According to r2SCAN+rVV10, a surface Ir atom (bonded to 9 Ir, and to Cl of the adsorbate; 1.2 Å below the adsorbate-free surface's top heavy atom) beside intact adsorbed AlMeCl2 on Ir(111) with one fcc-bound O atom per four top-layer Ir atoms (2×2 periodicity) (coverage 0.98 per nm²) (remark: at best metastable, as a reacted form is lower) has a d_min(Ir–Ir) of 2.71 Å, a largest bond length d(Ir–Ir) of 2.74 Å and a substrate–adsorbate bond distance d(Ir–Cl) of 2.43 Å.